[r²SCAN+rVV10 with HSE06 band edges] rutile-type ZnF2 (110)/Pt3Sn (111) interface: Schottky barrier to the conduction band = 1.53 eV
[r²SCAN+rVV10 with HSE06 band edges] α-Tl (0001)/cubic ZnGa2O4 (111) (remark: this method failed a lab check: a barrier's change between two metals on one substrate): Schottky barrier to the conduction band = 1.06 eV, Schottky barrier to the valence band = 3.36 eV
[r²SCAN with HSE06 band edges] HfSn deposited on GaN (000-1) (remark: this method failed its lab check): Schottky barrier to the conduction band = 0.86 eV, Schottky barrier to the valence band = 2.29 eV
[r²SCAN with HSE06 band edges] TiNi3 deposited on Ga2AsSb (001) (remark: this method failed its lab check): Schottky barrier to the conduction band = 0.10 eV, Schottky barrier to the valence band = 0.31 eV
[r²SCAN+rVV10 with HSE06 band edges] Co(0001) on TiO2(001) (anatase structure): Schottky barrier to the conduction band = 0.33 eV
[r²SCAN with HSE06 band edges] MgRh deposited on AlP (001) (remark: this method failed its lab check): Schottky barrier to the conduction band = 0.70 eV, Schottky barrier to the valence band = 1.56 eV
[r²SCAN+rVV10 with HSE06 band edges] rock salt-type KCl (001)/RuAl (110) interface: Schottky barrier to the conduction band = 2.28 eV
[r²SCAN+rVV10 with HSE06 band edges] hexagonal C (0001)/cubic SrZrO3 (100) (remark: this method failed a lab check: a barrier's change between two metals on one substrate): Schottky barrier to the conduction band = 3.60 eV, Schottky barrier to the valence band = 1.25 eV
[r²SCAN+rVV10 with HSE06 band edges] P63/mmc C(0001) on P21/m ZrSe3(001) (remark: this method failed a lab check: a barrier's change between two metals on one substrate): Schottky barrier to the conduction band = 0.27 eV, Schottky barrier to the valence band = 0.67 eV
[r²SCAN with HSE06 band edges] YC2 on AlGaN2(10-10) (remark: this method failed its lab check): Schottky barrier to the conduction band = 1.71 eV, Schottky barrier to the valence band = 2.47 eV
[r²SCAN+rVV10 with HSE06 band edges] ML MoSi2N4/Pb (111) (remark: this method failed a lab check: a barrier's change between two contacts, against spectra): Schottky barrier to the conduction band = 0.131 eV, Schottky barrier to the valence band = 2.246 eV
[r²SCAN+rVV10 with HSE06 band edges] α-Al (110)/monoclinic SrBiO3 (010) (remark: this method failed a lab check: a barrier's change between two metals on one substrate): Schottky barrier to the conduction band = -0.21 eV, Schottky barrier to the valence band = 1.30 eV
[r²SCAN with hybrid band edges] amorphous Si0.5Ta0.5O1.93N0.21 deposited on 4H-SiC (remark: a learned potential made the glass; this method failed a lab check: barrier for electrons): electron barrier height = 0.927 eV
[r²SCAN+rVV10 with HSE06 band edges] Fm-3m ThGe(100) on Cmcm NaAlF4(010) (remark: this method failed a lab check: a barrier's change between two metals on one substrate): Schottky barrier to the conduction band = 2.37 eV, Schottky barrier to the valence band = 6.92 eV
[r²SCAN+rVV10 with HSE06 band edges] monolayer SnS2 on VTe2 (remark: this method failed a lab check: a barrier's change between two contacts, against spectra): Schottky barrier to the conduction band = 0.258 eV, Schottky barrier to the valence band = 2.205 eV
[r²SCAN+rVV10 with HSE06 band edges] pyrochlore Bi2Ru2O7 (110)/tetragonal GeO2 (100) (remark: this method failed a lab check: a barrier's change between two metals on one substrate): Schottky barrier to the conduction band = 0.67 eV, Schottky barrier to the valence band = 3.08 eV
[r²SCAN with HSE06 band edges] CaPb3 deposited on GaSb (001) (remark: this method failed its lab check): Schottky barrier to the conduction band = 0.17 eV, Schottky barrier to the valence band = 0.37 eV
[r²SCAN+rVV10 with HSE06 band edges] scheelite-type LiYF4 (101)/Nb (110) interface: Schottky barrier to the conduction band = 3.19 eV
[r²SCAN with HSE06 band edges] Co2Si on Si(001), with segregated Ge (remark: this method failed its lab check): Schottky barrier to the conduction band = 0.55 eV, Schottky barrier to the valence band = 0.56 eV
[DFT-r2SCAN] Zr_Co at the B-type CoSi2(111)/Si(111) interface, 1.95×10¹⁴/cm² (remark: another sort of site lies lower; a lone dopant may differ; an idealized interface; this method failed its lab check): Φ_Bn = 0.55 eV, φ_B,p = 0.23 eV
[r²SCAN+rVV10 with HSE06 band edges] rutile-type ZnF2 (110)/Mo (110) interface: Schottky barrier to the conduction band = 1.71 eV
[r²SCAN with HSE06 band edges] YIr deposited on β-Ga2O3 (001) (remark: this method failed its lab check): Schottky barrier to the conduction band = 0.01 eV, Schottky barrier to the valence band = 4.18 eV
[r²SCAN+rVV10 with HSE06 band edges] Mg-ended cubic perovskite-type KMgF3 (001)/CuZn (110) interface: Schottky barrier to the conduction band = 4.83 eV
[r²SCAN+rVV10 with HSE06 band edges] D8m W5Si3 (101)/trigonal AlPO4 (10-10) (remark: this method failed a lab check: a barrier's change between two metals on one substrate): Schottky barrier to the conduction band = 1.30 eV, Schottky barrier to the valence band = 6.55 eV